Calculated properties

Crystal; Space group; Functional; n(W 5d) per atom summed over filled states; VBM-referenced center of mass of the occupied W 5d partial DOS [eV]; n(O 2p) per atom summed over filled states; VBM-referenced center of mass of the occupied O 2p partial DOS [eV]
WO3 (tungsten(VI) oxide); No. 167; r2SCAN; 3.0; -4.39; 4.8; -2.61